DFT results

compound & symmetry & functional & result \\
\hline
Ga2AlAsTe3 & Cm & a fit to the RPA's screening (on r2SCAN's bands) & reciprocal screening length 1.16 Å⁻¹ \\
monoclinic GeAs & C2/m & r2SCAN+D4 & energy barrier for interlayer sliding 2.62 meV/Å^2 \\